## H-terminated Si(110) (apart from the reaction site), band of the antisymmetric deformation of SiH3 bonded to Si (2 modes per cell) at the reacting site after the step SiH4(g) → SiH3* + H* (at two bonded surface atoms (bare Si and bare Si)), cell area 1.3 nm²
r²SCAN+rVV10 results
remark: not checked against measurements; this method's intensities are noisy on Si and Ge, and weak ones by twofold or more; the product may have lower forms
integrated IR absorption intensity per cell, polarised along the surface normal: 3.4 km/mol